First-principles data

monoclinic ordered InAs0.5P0.5 (space group #8)
functional: PET-OMat-S (machine-learned potential)
highest zone-centre vibration of the computed cell: 292.4 cm⁻¹
energy of mixing from InP and InAs in the P63mc structure: 7.116 meV/atom

rhombohedral HgGa4As4Se (space group #160)
functional: HSEsol+SOC
calculated band gap: 0.7 eV

orthorhombic Pb3Ge5 (space group #38)
functional: DFT (PBEsol)
density of states within about 0.2 eV of the Fermi level: 0.207 states/eV per atom

tetragonal MgAg2SiS4 (space group #121)
functional: r2SCAN meta-GGA
electron effective mass: 0.25 electron masses

orthorhombic Al3PAs2 (space group #36)
functional: DFT (PBEsol)
hole mass (harmonic mean over directions): 0.346 m_e
shear modulus (Hill average): 40.00 GPa
Young's modulus (Hill average): 102.3 GPa
Poisson's ratio (Hill average): 0.279
Vickers hardness (empirical estimate): 6.040 GPa

cubic IrRhZnGa (space group #216), -3% biaxial strain parallel to (110)
functional: r2SCAN meta-GGA
volume: 13 Å³ per atom

PSI (space group P3m1)
functional: PBEsol+D3(BJ)
volume: 22 Å³ per atom

Y2CoCuC (space group P4/mmm), on the lattice of Y2CoPdC
functional: r2SCAN meta-GGA
resistivity times mean free path, ρλ (in the basal plane): 20.81 10⁻¹⁶ Ω m²
resistivity times mean free path, ρλ (along c): 11.16 10⁻¹⁶ Ω m²

orthorhombic RbKAuAs (space group #40)
functional: optB88-vdW
formation energy: -0.6 eV per atom

monoclinic Ta9Sn2Pb (space group #12), -1.2% biaxial strain parallel to (100)
functional: vdW-DF-cx
density of states within about 0.4 eV of the Fermi level: 0.701 states/eV per atom

orthorhombic Al2BiSbO8 (space group #71)
functional: DFT (PBEsol)
formation energy: -1.9 eV per atom

hexagonal ordered Ti0.5Zr1.5NbN3 (space group #187)
functional: PET-MAD-S 1.6 (machine-learned potential)
lowest optical phonon at the zone centre (negative if imaginary): 84.88 cm⁻¹

cubic Ge5Sb3 (space group #221)
functional: HSEsol
calculated band gap: 0.0 eV

Sr2CaPbTe4 (space group P2/m), +0.5% uniaxial strain along [001]
functional: RS-DDH
calculated smallest direct gap: 2.933 eV

monoclinic PdCu2 (space group #12), +2.4% uniaxial deformation along [100]
functional: r²SCAN+D3(BJ)-ATM
calculated band gap: 0.0 eV

hexagonal Hf6PtAl2 (space group #189), P = 8 GPa
functional: rVV10
density of states within about 0.2 eV of the Fermi level: 0.813 states/eV per atom

tetragonal Si5CGe4 (space group #119), applied [110]–[001] shear of +1.2%
functional: PET-OMAD-S (machine-learned potential)
remark: without LO-TO splitting
highest zone-center phonon: 543 cm⁻¹

hexagonal WPt5 (space group #189), P = 4.5 GPa
functional: r2SCAN meta-GGA
lattice constant a: 4.791 Å
lattice constant c: 4.539 Å
density: 21.34 g/cm³
mean distance to the nearest neighbour: 2.742 Å
shortest distance from Pt to its first shell of neighbours: 2.719 Å
longest distance from Pt to its first shell of neighbours: 2.790 Å

rhombohedral ordered SnSe0.75Te0.25 (space group #166)
functional: r²SCAN+rVV10
formation energy: -0.4 eV per atom

tetragonal WPtNi (space group #129)
functional: DFT (PBEsol)
lowest optical phonon at the zone centre (negative if imaginary): 53.37 cm⁻¹

monoclinic BaSrCaWO6 (space group #8)
functional: DFT (PBEsol)
mean electronic relative permittivity: 4.479
long-wavelength refractive index (mean over directions): 2.116

LaRu2Cu2C (space group P4/mmm)
functional: r2SCAN meta-GGA
calculated band gap: 0.0 eV

monoclinic ordered AgBr1.5Cl0.5 (space group #6)
functional: PBEsol+D3(BJ)
remark: doubtful: it includes the strain energy of another functional's geometry
formation energy: -0.4 eV per atom

orthorhombic ordered Hg0.5Zn0.5Te (space group #26)
functional: DFT-LDA
remark: doubtful: the gap is so narrow that the bands may be crossed or inverted
calculated band gap: 0.1 eV

monoclinic ordered Hf0.5Zr0.5O2 (space group #7)
functional: HSE06 hybrid DFT
formation energy: -3.6 eV per atom

tetragonal Sr2MnSeO6 (space group #87)
functional: DFT (PBEsol)
remark: not the ground state
formation energy: -2.0 eV per atom

MgZrRhZn (space group F-43m)
functional: PET-OMat-S (machine-learned potential)
formation energy: -0.5 eV per atom

tetragonal B4PAsSb2 (space group #121), +1.5% biaxial strain parallel to (001)
functional: DFT-LDA
volume: 15 Å³ per atom

CeFeGe3 (space group I4mm), at 7.5 GPa
functional: SCAN+rVV10
remark: doubtful: the average over energy may be far from the value at the Fermi level itself, and can even change the other way
density of states within about 0.2 eV of the Fermi level: 0.659 states/eV per atom

Zn7S4Se3 (space group R3m)
functional: Stillinger-Weber (force field)
elastic constant C44: 29.31 GPa
Poisson's ratio (Hill average): 0.334
longitudinal speed of sound in a polycrystal: 5.205 km/s
transverse speed of sound in a polycrystal: 2.600 km/s
elastic Debye temperature: 314.1 K

rhombohedral ZnSiN2 (space group #160)
functional: r²SCAN+D4
volume: 10 Å³ per atom

cubic NbW3 (space group #225)
functional: PET-OMAD-S (machine-learned potential)
longitudinal speed of sound in a polycrystal: 4.835 km/s
transverse speed of sound in a polycrystal: 2.432 km/s
elastic Debye temperature: 321.6 K